First-principles data

When V_As–V_In in CuAu-I ordered In0.5Ga0.5As (In and Ga in alternate (001) planes (the real alloy is mostly random), charge 0, atom: As with 2 Ga at 2.44 to 2.46 Å and 1 In at 2.60 Å, 2.2 Å from the defect) is calculated with r2SCAN ΔSCF (remark: such values missed their lab check; one k-point can split like atoms by about 0.3 eV), the binding-energy shift of the As 3d photoemission peak from its position in the defect-free material is -0.60 eV, the initial-state As 3d binding-energy shift with respect to the pristine crystal is -0.60 eV and the final-state term of the As 3d CLS (referenced to the defect-free bulk) is 0.00 eV. When a polycrystalline L12 Al3Sc interconnect line with a 1 nm nonconducting liner (trench twice as deep as wide, 295 K, diffuse walls, grains as long as the conductor is wide) is calculated with r2SCAN + a Boltzmann-Landauer line model (remark: not checked against measurements; some of the line model's inputs missed their lab checks; the comparison may favor copper; the grain boundaries' resistance may depend on the cell), the ratio of line resistance to that of Cu with a 1 nm liner, 10 nm trench is 4.22, the ratio of line resistance to that of Cu with a 1 nm liner, 20 nm trench is 4.08 and the ratio of line resistance to that of Cu with a 1 nm liner, 50 nm trench is 3.95. We ran ωB97M-V/SMD//B3LYP-D4 on NH3-mediated Si–N bond cleavage in the Si(NHSiH3)2F-NHSiH3 cluster model of SiN_x in water (3 additional explicit water molecules, 1 M etchant, associative mechanism) (remark: this method missed its lab check) and found that its free energy of adduct intermediate IM3 with respect to the isolated reactants at 25 °C is 52.1 kJ mol⁻¹, its G(TS4) − G(separated reactants) for Si-N cleavage at 25 °C is 63.9 kJ mol⁻¹ and its G(product complex) − G(separated reactants) at 25 °C is 1.7 kJ mol⁻¹. When a V_O filled by one H in amorphous In-Ga-O, In:Ga = 2:1 (charge state -1, H bonded to two In atoms (1.83 and 2.37 Å), closest O 2.59 Å away from H) is calculated with r2SCAN meta-GGA (remark: a learned potential made the glass; this method's wavenumbers just missed their lab check), the highest harmonic vibrational frequency of H is 1329 cm^-1 and the H Bader charge is -0.44 e. When IrFCl3⁺ → IrCl3⁺ + F (gas phase) is calculated with ωB97M-V//ωB97X-D3(BJ) (remark: not checked against measurements; a ground state's spin is unsure), the dissociation energy at 0 K is 2.61 eV. We ran B2GP-PLYP-D3(BJ)//ωB97X-D3(BJ) on the InBr2 + H channel of gas-phase InHBr2 dissociation (remark: not checked against measurements) and found that its dissociation energy at 0 K is 2.65 eV. We ran scalar-relativistic r2SCAN on an isolated pair of neutral Cr and Fe atoms (lowest electronic state found, spin-unrestricted) and found that its net number of unpaired electrons at 0.7 Å is 2, its net number of unpaired electrons at 0.8 Å is 2, its net number of unpaired electrons at 0.9 Å is 2, its net number of unpaired electrons at 1 Å is 2, its net number of unpaired electrons at 1.1 Å is 2 and its net number of unpaired electrons at 1.2 Å is 2. When the silver–iodine neutral-atom pair in isolation (state: lowest found, energy reference: free atoms) is calculated with scalar-relativistic r2SCAN (remark: not checked against measurements), the interatomic potential energy U(r) at r = 0.8 Å is 698.6 eV, the interatomic potential energy U(r) at r = 0.9 Å is 445.7 eV, the interatomic potential energy U(r) at r = 1 Å is 282.6 eV, the interatomic potential energy U(r) at r = 1.1 Å is 178.5 eV, the interatomic potential energy U(r) at r = 1.2 Å is 113.1 eV and the interatomic potential energy U(r) at r = 1.3 Å is 71.94 eV. We ran HSE06-D3//r2SCAN+rVV10 on Si2Cl6 adsorbed on hydroxylated monoclinic ZrO2(-111) with 4.5 × 10¹⁴ bridging OH per cm² (molecular adsorbate, areal density 0.75 nm⁻²) (remark: not checked against measurements; partly dissociated, with a bond stretched by over 18%; a bond of the surface opens) and found that its adsorption energy, negative when adsorption is favourable is -3.01 eV. When the gas-phase dissociation Al(iBu)3 → Al(iBu)2 + iBu is calculated with PBE0-D3(BJ)//ωB97X-D3(BJ) (remark: not checked against measurements), the dissociation energy at 0 K is 3.22 eV. We ran ωB97X-D3(BJ) on gaseous Ti(N(CH3)2)F3 and found that its electric dipole moment is 3.74 D. When Zn replacing Os at the I2 fault, (0001) plane, in hexagonal Os [#194] is calculated with RPBE on r2SCAN geometries (remark: not checked against measurements; the reference site may not be converged), the E_seg at the site nearest the fault plane, negative for binding is -0.558 eV. When C_O–Sn_Hf in m-HfO2 (charge +2, at a 3-fold site of O, C1 symmetry, local vibrational mode: the highest of 3) is calculated with r2SCAN meta-GGA (remark: its lab check passed, but had no case like this), the Δω_harm (¹²C→¹³C at defect C) is -33.1 cm^-1 and the harmonic wavenumber shift Δν for ¹⁸O-for-¹⁶O substitution at one oxygen atom 1.39 Å from the defect's carbon is -8.5 cm^-1. When the sulfur–lanthanum neutral-atom pair in isolation (different orbitals for different spins, lowest state found) is calculated with scalar-relativistic r2SCAN, the net number of unpaired electrons at 0.7 Å is 1, the net number of unpaired electrons at 0.8 Å is 1, the net number of unpaired electrons at 0.9 Å is 1, the net number of unpaired electrons at 1 Å is 1, the net number of unpaired electrons at 1.1 Å is 3 and the net number of unpaired electrons at 1.2 Å is 3. When a C atom (in C2H6Al; bonded to 3 H and Al; one of 2 alike) of reacted AlMe3 (split into C2H6Al (on O) and CH3 (on Si)) on dried non-crystalline SiO2 with strained, surface-exposed Si and free OH at an areal density of 1.4 nm⁻² (adsorbate coverage of 0.69 per nm²) is calculated with HSE06 ΔSCF on r2SCAN+rVV10 geometries (remark: its lab check passed, but had no case like this; one small patch, and a learned potential made the glass; the surface is metastable, as it has a lower form; other products may be lower), the C 1s XPS peak position on a binding-energy scale zeroed at the adsorbate-free surface's vacuum level and calibrated with one measured line is 288.97 eV. We ran ωB97M-V//ωB97X-D3(BJ) on the gas-phase dissociative ionization e⁻ + InH3(OMe2) → InH2(OMe2) + H⁺ + 2 e⁻ (remark: not checked against measurements) and found that its thermochemical onset at 0 K is 16.61 eV. We ran r2SCAN meta-GGA on t-HfO2 (space group P42/nmc) with 75% Zr placed in adjacent cation planes in turn, the planes perpendicular to b of the polar phase (Zr24Hf8O64 periodic cell, no epitaxial constraint, relaxed lattice) and found that its shortest edge length of the pseudo-cubic unit cell is 5.084 Å, its pseudocubic lattice parameter bpc, with apc ≤ bpc ≤ cpc is 5.084 Å and its maximum pseudocubic lattice parameter is 5.220 Å. When the gas-phase ion-pair formation e⁻ + TiMeF → TiMe⁺ + F⁻ + e⁻ is calculated with PBE0-D3(BJ)//ωB97X-D3(BJ) (remark: not checked against measurements), the thermochemical onset at 0 K is 9.45 eV. We ran r2SCAN-D4//ωB97X-D3(BJ) on gaseous P(OEt) (name: ethoxophosphorus) (remark: the singlet is spin-contaminated, so the true gap is probably about twice this) and found that its ΔE_elec(singlet − triplet) is 0.25 eV. When SrNi3Ge2 [P63/mmc] (r2SCAN structure) is calculated with LAK + Boltzmann transport with a constant mean free path (remark: not checked against measurements), the orbital contribution to the transverse MR ratio (3-axis avg., B·λ = 100 T·nm) is 2.0 %, the orbital contribution to the transverse MR ratio (3-axis avg., B·λ = 1000 T·nm) is 44 %, the orbital Δρ/ρ (B ∥ I, three-axis average, Bℓ = 100 T nm) is 1.1 % and the orbital Δρ/ρ (B ∥ I, three-axis average, Bℓ = 1000 T nm) is 9.7 %. When Si on Ga's site in alpha-Ga2O3 [R-3c] is calculated with DD-RSH-CAM, the dNN(Si–O) at q = +1 is 1.77 Å and the off-center displacement of Si (charge state +1) is 0.11 Å. We ran r2SCAN meta-GGA on an interstitial O2 molecule in amorphous In-Ga-Zn oxide (In:Ga:Zn = 2:1:3) (remark: a learned potential made the glass; not checked against measurements, and a related check on crystals missed) and found that its standard deviation among sites neighboring voids of the 0/-2 charge-state transition level is 0.25 eV, its standard deviation among sites neighboring voids of the 0/-1 charge-state transition level is 0.30 eV and its standard deviation among sites neighboring voids of the -1/-2 charge-state transition level is 0.33 eV. When a C atom (bonded to 4 Si at 1.75 to 1.93 Å; 1.7 Å from the defect's centre; 2.3 Å into the 4H-SiC from the interface) at a Si dangling bond (backed by three C) (charge +1; 1.1 Å into the 4H-SiC from the interface) in a stack of 4H-SiC(11-20)/SiO2 interface structure is calculated with HSE06 hybrid DFT (remark: one small model of the interface), the ground-state IAO charge of C is -1.08 e. We ran DFT (PBEsol) on the anatase polymorph of TiO2 ((101) epilayer with -0.5% biaxial strain, sp. gr. C2/m) (remark: not checked against measurements) and found that its frequency of the lowest optical mode at Γ in the 24-atom cell without LO-TO splitting is 65 cm^-1 and its ω_max(Γ) (optical modes, 24-atom cell, no LO-TO splitting) is 813 cm^-1. We ran RPBE + harmonic transition-state theory on rescaled rev-vdW-DF2 geometries and vibrations on N migration toward the Ni/Si-terminated (111) face of NiSi from just beneath it (axes b < a < c, the most weakly bound atom of an adsorbed layer of 10.4 N atoms/nm² (8 per cell), with the others left on the surface, from its most stable site 2.15 to 4.3 Å deep to that up to 2.15 Å deep) (remark: not checked against measurements; a whole plane shifted sideways, so it may depend on the slab's size) and found that its decadic logarithm of the 200 °C rate coefficient in s⁻¹ is 5.1, its decadic logarithm of the 300 °C rate coefficient in s⁻¹ is 6.5 and its decadic logarithm of the 400 °C rate coefficient in s⁻¹ is 7.5. When tetragonal TlCu2Se2 [#139] (r2SCAN-relaxed structure) is calculated with r2SCAN + Boltzmann transport with a constant mean free path (remark: this method missed its lab check; so anisotropic that a polycrystal's value can lie far from the mean), the low-field ordinary Hall constant at 295 K for a field applied along the a direction (positive if hole-like) is 1.96 ×10⁻¹⁰ m³/C, the ordinary weak-field Hall coefficient at 295 K with the field along the c axis (negative for electron-like carriers) is 3.72 ×10⁻¹⁰ m³/C and the direction-averaged ordinary low-field Hall coefficient RH at 295 K (negative for electrons) is 2.55 ×10⁻¹⁰ m³/C. We ran RPBE ΔSCF on r2SCAN+rVV10 geometries on a C atom (bonded to 3 H, and to Al and 2 Ni of the surface) of intact adsorbed CH3 on clean NiAl(110) surface (adsorbate coverage of 1.08 per nm²) (remark: its lab check passed, but had no case like this) and found that its Fermi-referenced C 1s XPS binding energy calibrated to a single measured peak is 284.11 eV. We ran HSE06 hybrid DFT on monoclinic HfO2 (P21/c) with 6.25% of its metal sites occupied by Si and 3.12% of its O sites empty, the vacancies being uncompensated (fully relaxed Hf30Si2O62 supercell, one special quasi-random structure) (remark: not checked against measurements) and found that its shortest edge length of the pseudo-cubic unit cell is 5.117 Å, its pseudocubic lattice parameter bpc, with apc ≤ bpc ≤ cpc is 5.129 Å and its maximum pseudocubic lattice parameter is 5.322 Å. When an Au_Ga center in 3C-GaP (net magnetization 3 μB (q = +1), 2 μB (q = 0)) is calculated with DD-r2SCAN + one-dimensional multiphonon theory with HSE06 coupling (remark: the spin is unsure; such values missed their lab check badly, and real capture can be far faster), the direct MPE hole capture cross section at 300 K (initial charge 0) is 3.2e-14 cm². When the gas-phase reaction Y(OMe)3 + H2O → Y(OH)(OMe)2 + MeOH is calculated with transition-state theory on ωB97M-V//PBE0-D3(BJ) (remark: not checked against measurements; the saddle lies below the separated products; the reactants first form a complex; the barrier from the reactants' complex may be much higher; at the collision or kT/h limit), the log10(k′/s⁻¹), with k′ the pseudo-first-order rate constant at 100 Pa co-reactant and 300 °C is 6.9 and the log10(k′/s⁻¹), with k′ the pseudo-first-order rate constant at 100 Pa co-reactant and 400 °C is 6.9. When the reaction CCHC(C)CH(C)O* → CCHC(C)CHC* + O* on Ru(10-11) is calculated with harmonic transition-state theory on r2SCAN+rVV10//rev-vdW-DF2 (remark: the same calculation in rev-vdW-DF2 missed its lab check on barriers), the log10 of the forward rate coefficient in s⁻¹ at 200 °C is 10.2, the log10 of the forward rate coefficient in s⁻¹ at 300 °C is 10.7, the log10 of the forward rate coefficient in s⁻¹ at 400 °C is 11.1 and the common logarithm of the rate constant of the back reaction in s⁻¹ per site, at 300 °C and unit coverages is -5.4. When interstitial H near the interface of Al2O3 on As-terminated In0.5Ga0.5As(001) (5.0 Å into the amorphous Al2O3 from interface 1, the upper As-terminated (001) face of In0.5Ga0.5As against Al2O3, bonded to 1 O at charge +1, bonded to 2 Al at charge -1) is calculated with HSE06 hybrid DFT (remark: one site in one model; its depth differs with its charge), the net magnetic moment (spin only) in charge state -1 is 0.00 μ_B, the d_min of the H atom (bond to Al, q = -1) is 1.663 Å and the IAO atomic charge of H for the defect in charge state -1 is -0.27 e.